Computed values

Si(111), with one H on each top Si atom, then modified (H replaced by Br: 5.2 per nm²), recoil ejection of Br from the surface, kick along the outward normal to the Br atom, which has 1 Br-Si bond to the surface and is outermost, 1.15 nm² cell at 0 K / r²SCAN (remark: Bader's method divides the host's own bonds unreliably) / mean Bader charge on the bonded Si neighbors before the kick: 0.55 e